First-principles data

Calculations on the etch step (*N)2(*NH)Si(NH2) + H2O(g) → (*N)2(*NH)Si(OH) + NH3(g) (H2O replacing NH2) on a-Si<sub>3</sub>N<sub>4</sub> with 4.3 NH<sub>2</sub>/nm² and 4.3 NH/nm² (Si site, reactant r(Si-N) = 1.71, 1.71, 1.81, 1.85 Å, rupture of the 1.71 Å bond, A<sub>cell</sub> = 1.16 nm²) with RPBE//r²SCAN+rVV10 (remark: not checked against measurements; its edge-sharing tetrahedra may be unusually reactive; one patch of a glass that a learned potential made; one site of one small amorphous model; other bonds change too; the surface is metastable, as it has a lower form) yield a reaction energy from separated reactants to separated products of -0.75 eV and an energy change on forming the adsorbed products from the separated reactants of -0.92 eV.
Calculations on breakdown of CC(CF<sub>3</sub>)O already adsorbed on iridium (111) into CF<sub>3</sub>CO* and adsorbed C with rev-vdW-DF2 (remark: not checked against measurements) yield a reaction energy for separately adsorbed reactants and products of -0.12 eV.
Calculations on the reaction B2* → 2 B* on Ru/Si-terminated CsCl-type RuSi(110) with rev-vdW-DF2 (remark: not checked against measurements) yield a reaction energy for separately adsorbed reactants and products of 0.39 eV.
Calculations on the reaction CHCCHCHCC* → CCCHCHCC* + H* on Mo(111) with rev-vdW-DF2 (remark: not checked against measurements) yield a reaction energy for separately adsorbed reactants and products of -0.22 eV.
With optB88-vdW//rev-vdW-DF2, we obtain for the transfer of one hydrogen atom from adsorbed MoO<sub>2</sub>(NH<sub>3</sub>)Br<sub>2</sub> to the Mo/N-terminated β-Mo<sub>2</sub>N(001) surface to leave adsorbed MoO<sub>2</sub>(NH<sub>2</sub>)Br<sub>2</sub> (remark: this method puts whole depositions too far uphill) a reaction energy for separately adsorbed reactants and products of 0.28 eV.
With optB88-vdW//r²SCAN+rVV10, we obtain for the reaction O-H* + Ru(PhEt)(Et-chd) → O-Ru(PhEt)(Et-chd·H)* (Ru(PhEt)(Et-chd) = (1-ethyl-1,4-cyclohexadiene)(ethylbenzene)ruthenium) at a full inhibitor layer of trimethoxy(propyl)silane (bound by Si(nPr)(OMe)3 + H* → SiC5H13O2* + CH4O; 2.8 per nm²), less one molecule per cell, on amorphous SiO2 with 4.1 OH per nm² (1.45 nm² cell) (remark: not checked against measurements; one patch of a glass that a learned potential made; the slab has a lower form) a reaction energy from the separated reactants to the adsorbed products of -0.41 eV.
Calculations on the dissociation of adsorbed SiHF<sub>3</sub> into adsorbed SiF<sub>3</sub> and H on W(110) with rev-vdW-DF2 (remark: not checked against measurements) yield a reaction energy for separately adsorbed reactants and products of -1.64 eV.
Calculations on the NH<sub>3</sub>(a) + F(a) → NH<sub>2</sub>(a) + HF(a) step at the silicon-terminated (011) plane of IrSi (indexed with b < a < c) with optB88-vdW//rev-vdW-DF2 (remark: not checked against measurements) yield a reaction energy for separately adsorbed reactants and products of 1.61 eV.
With optB88-vdW//r²SCAN+rVV10, we obtain for the reaction H2 → H* + H* on pristine NiSi(010) in the Pnma setting, where b is the smallest lattice parameter (surface cell area 1.13 nm²) (remark: not checked against measurements; the slab has a lower form) a reaction energy from the separated reactants to the adsorbed products of 0.10 eV.
Calculations on the reaction SiH2Cl* → SiH2* + Cl* on Si-terminated PtSi(011) (axes b < a < c) with RPBE//rev-vdW-DF2 (remark: not checked against measurements) yield a reaction energy for separately adsorbed reactants and products of -0.14 eV.
Calculations on the reaction Ni(EtCp)2* + H* → Ni(EtCp)* + EtCpH* on Ni-terminated δ-Ni2Si(100) (axes b < a < c) (EtCpH: 1-ethylcyclopentadiene) with RPBE//rev-vdW-DF2 (remark: this method puts whole depositions too far uphill) yield a reaction energy for separately adsorbed reactants and products of -1.97 eV.
With HSE06-D3(BJ)//r²SCAN+rVV10, we obtain for the reaction CH3* + H* → CH4(g) (recombinative desorption) at two bonded surface atoms (Ge-CH3 and Ge-H) on Ge(110) surface with its remaining dangling bonds terminated by H (1.36 nm² supercell) (remark: not checked against measurements; the surface rearranged as it relaxed) a reaction energy to the separated products of 1.02 eV, a ΔE<sub>r</sub> to the adsorbed product state, prior to desorption of 0.81 eV and a desorption energy of the gaseous product of 0.21 eV.
Calculations on the reaction O-H* + HfCl4 → O-HfCl3* + HCl at a full inhibitor layer of trimethoxy(propyl)silane (bound by Si(nPr)(OMe)3 + H* → SiC5H13O2* + CH4O; 2.0 per nm²), less one molecule per cell, on amorphous TiO<sub>2</sub> with 4.1 OH/nm² (surface cell area 1.46 nm²) with r²SCAN+rVV10 (remark: not checked against measurements; one patch of a glass that a learned potential made) yield a reaction energy from the separated reactants to the adsorbed products of -1.25 eV and a reaction energy from the separated reactants to the separated products of -0.68 eV.
Calculations on the reaction Cl* + H* → HCl(g) (recombinative desorption) at the two atoms of one dimer (Si-Cl and Si-H) on otherwise clean (2×1)-Si(001) with a lone Sb atom right below the active site (2.36 nm² supercell) with r²SCAN+rVV10 (remark: not checked against measurements) yield a reaction energy to the separated products of 2.96 eV.
Calculations on the reaction CH3C(CH)NC(CH3)NC(CH2)CH2* + O* → CH3C(C)NC(CH3)NC(CH2)CH2* + OH* on Cu(111) with rev-vdW-DF2 (remark: not checked against measurements) yield a reaction energy for separately adsorbed reactants and products of 0.45 eV.
With r²SCAN+rVV10//rev-vdW-DF2, we obtain for the reaction Co(iPr-amd)2* → Co(CH3CH(CH2)NC(CH3)NCH(CH3)CH3)(iPr-amd)* + H* on Co(0001) (iPr-amd: N,N'-diisopropylacetamidinate) (remark: this method puts whole depositions too far uphill; its magnetic state may differ from rev-vdW-DF2's; may be bound too weakly, as this method favours another spin) a reaction energy for separately adsorbed reactants and products of -0.60 eV.
Calculations on the reaction AlMe3 → C3H8Al* + H* (by C-H scission; AlMe3 = trimethylaluminium) at a full inhibitor layer of (dimethylamino)trimethylsilane (bound by SiMe3(NMe2) → SiC5H14N* + ½ H2; 1.9 per nm²) on clean ruthenium (0001) surface (surface cell area 1.57 nm²) with r²SCAN+rVV10 (remark: not checked against measurements; the inhibitors move aside, over an unknown barrier) yield a reaction energy from the separated reactants to the adsorbed products of -1.98 eV.
Calculations on the surface reaction CH<sub>2</sub>CH_ads → CH<sub>2</sub>_ads + CH_ads over Ni(111) with rev-vdW-DF2 (remark: not checked against measurements) yield a reaction energy for separately adsorbed reactants and products of 0.02 eV.
With HSE06-D3(BJ)//r²SCAN+rVV10, we obtain for the reaction Ga(CH3)3(g) → Ga(CH3)2* + CH3* (dissociative adsorption) at neighbouring atoms of two dimers in one row (bare Ge and bare Ge) on otherwise H-covered Si(001)-2×1 (2.36 nm² cell) (remark: not checked against measurements) an E<sub>rxn</sub> (product vs. separated reactants) of -2.66 eV.
With r²SCAN+rVV10//rev-vdW-DF2, we obtain for the splitting of Al(C<sub>2</sub>H<sub>5</sub>)<sub>2</sub>(CH<sub>3</sub>)* into Al(C<sub>2</sub>H<sub>5</sub>)(CH<sub>3</sub>)* and C<sub>2</sub>H<sub>5</sub>* on the Al<sub>3</sub>Ta(110) surface with aluminum as the outermost layer (remark: this method puts whole depositions too far uphill) a reaction energy for separately adsorbed reactants and products of 0.30 eV.
Calculations on the dissociation of Al(CH<sub>3</sub>CH(CH<sub>2</sub>)CH<sub>3</sub>)Cl* into AlCl* and CH<sub>3</sub>CH(CH<sub>2</sub>)CH<sub>3</sub>* on Al/Ir-terminated IrAl(110) with r²SCAN+rVV10//rev-vdW-DF2 (remark: this method puts whole depositions too far uphill) yield a reaction energy for separately adsorbed reactants and products of -0.34 eV.
With optB88-vdW//rev-vdW-DF2, we obtain for the reaction cyclo[CH2CH2CH2CHCH]* → cyclo[CH2CH2CHCHCH]* + H* on Si-terminated C49-TiSi2(021) (axes a < c < b) (remark: not checked against measurements) a reaction energy for separately adsorbed reactants and products of 0.34 eV.
Calculations on the reaction CHCHCHCHCH* → CHCHCHCCH* + H* on Si-terminated hexagonal MoSi2(10-11) with RPBE//rev-vdW-DF2 (remark: not checked against measurements) yield a reaction energy for separately adsorbed reactants and products of 0.08 eV.
With rev-vdW-DF2, we obtain for CHCC* dissociation into CH* and C2* on the Al/Co-terminated CoAl(110) surface (remark: not checked against measurements; the program warned about an electronic state) a reaction energy for separately adsorbed reactants and products of -0.06 eV.
Calculations on the reaction Ti(N(CH3)2)2Cp(NH)* → Ti(HN(CH3)2)(N(CH3)2)CpN* on N/Ti-terminated TiN(100) with r²SCAN+rVV10//rev-vdW-DF2 (remark: this method puts whole depositions too far uphill) yield a reaction energy for separately adsorbed reactants and products of 1.23 eV.
With optB88-vdW//rev-vdW-DF2, we obtain for the surface step AlH<sub>2</sub>(N(CH<sub>3</sub>)<sub>2</sub>)* → AlH<sub>2</sub>* + N(CH<sub>3</sub>)<sub>2</sub>* on the Al/Ni-terminated NiAl(110) surface (remark: this method puts whole depositions too far uphill) a reaction energy for separately adsorbed reactants and products of 0.87 eV.
With RPBE//rev-vdW-DF2, we obtain for the splitting of Zr(CH<sub>2</sub>)(CH<sub>3</sub>)* into Zr(CH<sub>3</sub>)* and CH<sub>2</sub>* on the silicon-terminated (021) face of ZrSi<sub>2</sub> (c the shortest axis, b the longest) (remark: this method puts whole depositions too far uphill) a reaction energy for separately adsorbed reactants and products of 0.20 eV.
Calculations on Al(N(CH<sub>3</sub>)<sub>2</sub>)3Br* → Al(N(CH<sub>3</sub>)<sub>2</sub>)3* + Br* on the Al/Sc-terminated Al<sub>3</sub>Sc(111) surface with optB88-vdW//rev-vdW-DF2 (remark: this method puts whole depositions too far uphill) yield a reaction energy for separately adsorbed reactants and products of -0.06 eV.
With r²SCAN+rVV10//rev-vdW-DF2, we obtain for the reaction CH3CH2CH2CH2* → CH3CH2CH2CH* + H* on Pt(111) (remark: not checked against measurements) a reaction energy for separately adsorbed reactants and products of -0.10 eV.
With rev-vdW-DF2, we obtain for the reaction step from RhCl(CO)<sub>2</sub>* and AlH<sub>2</sub>* to Rh(CO)<sub>2</sub>* and AlH<sub>2</sub>Cl* on the Rh(111) facet (remark: this method puts whole depositions too far uphill; a bond is so stretched that an adsorbate may be little more than its pieces) a reaction energy for separately adsorbed reactants and products of -0.85 eV.
With r²SCAN+rVV10//rev-vdW-DF2, we obtain for CH<sub>2</sub>NH<sub>2</sub>(ads) → CH<sub>2</sub>(ads) + NH<sub>2</sub>(ads) on Si-terminated t-WSi<sub>2</sub>(112) (remark: not checked against measurements; the surface itself rearranges) a reaction energy for separately adsorbed reactants and products of -1.00 eV.
With optB88-vdW//r²SCAN+rVV10, we obtain for the reaction O-H* + Hf(NO3)4 → O-Hf(NO3)3* + HNO3 on hydroxylated monoclinic ZrO<sub>2</sub>(-111) facet bearing 4.5 bridging OH groups per square nanometer (surface cell area 1.33 nm²) (remark: not checked against measurements) a reaction energy from the separated reactants to the adsorbed products of -1.94 eV, a reaction energy from the separated reactants to the separated products of -1.00 eV, an overall reaction energy, separated reactants to separated products (annealed surface) of -1.44 eV and a desorption energy of the gaseous by-product of 0.94 eV.